First-principles data

ωB97M-V//ωB97X-D3(BJ) gives the gas-phase dissociative ionization e⁻ + NEtMe → CH3NCHCH3 + H⁺ + 2 e⁻ (parent molecule: ethylmethylaminyl radical) (remark: not checked against measurements) a thermodynamic threshold energy at 0 K of 14.72 eV.
ωB97M-V//ωB97X-D3(BJ) gives the gas-phase oxidative addition CuCl + SiH2Cl2 → Cu(SiH2Cl)Cl2 (remark: this method missed its lab check on activation energies) an enthalpy barrier at 298 K with respect to the free reactants on the triplet potential energy surface of 252.4 kJ mol⁻¹.
TASK on r²SCAN geometries gives bulk InP (F-43m) in which 1.56% of the phosphorus sites are occupied by bismuth (impurity density 3.1×10²⁰ cm⁻³) (non-SOC calculation, ordered array of charge-neutral dopants, undoped r2SCAN+rVV10 cell parameters) (remark: not checked against measurements) a free-carrier-to-dopant ratio n_free/N_dop (carriers in host bands) of 0.00.
one-shot HSE06 on r²SCAN+rVV10 orbitals and geometries predicts that a free-standing (101) slab of tetragonal (P42/nmc) Hf0.5Zr0.5O2 with 6 cation layers (indexed on a 3.6 × 3.6 × 5.2 Å cell, Hf and Zr in alternate planes, bare, doped with 1 Si for Hf per 45 Å² cell, dopants in the second cation layer) (remark: not checked against measurements; the k-mesh can miss a band edge) has an IE (dopant-side face) of 8.05 eV, an E_vac − E_VBM at the far surface of 7.89 eV, a depth of the conduction band minimum below the vacuum level of the face near the dopants of 2.46 eV, an E_vac − E_CBM at the far surface of 2.30 eV and a theoretical bandgap (counting any surface states) of 5.59 eV.
PBE0-D3(BJ)//ωB97X-D3(BJ) predicts that the polar dissociation of an isolated GeH3(SH) molecule to GeH2(SH)⁺ and H⁻ by electron impact (remark: not checked against measurements) has a thermodynamic threshold energy at 0 K of 10.10 eV.
r²SCAN+rVV10 gives an adatom of Sb on free-standing monolayer 1T-ZrSe2 a q at E_F = E_VBM + E_g/2 of 1 e.
r²SCAN gives O interstitial in amorphous InGaZnO4 (charge 0, as a peroxide ion, with O bonded to Zn at 1.97 Å, Zn at 2.02 Å, In at 2.52 Å, and O bonded to Ga at 1.92 Å, In at 2.23 Å) (remark: a learned potential made the glass) a r(O–O) of 1.458 Å, a highest local vibrational mode frequency of the defect (harmonic, frozen host) of 933 cm-1 and a mean Bader atomic charge Q_B of the specified O atoms of -0.70 e.
harmonic transition-state theory on optB88-vdW//rev-vdW-DF2 predicts that the reaction Si(CH3)(N(C(CH3)(NCH3))(CH3))* → Me-amd* + SiCH3* on Cu(111) (Me-amd: N,N'-dimethylacetamidinate) (remark: the same calculation in rev-vdW-DF2 missed its lab check on barriers) has a log10 of the forward rate coefficient in s⁻¹ at 200 °C of 7.3, a log10 of the forward rate coefficient in s⁻¹ at 300 °C of 8.2, a log10 of the forward rate coefficient in s⁻¹ at 400 °C of 8.8 and a log10(k_rev/s⁻¹) at 300 °C, per site at unit coverages of 10.0.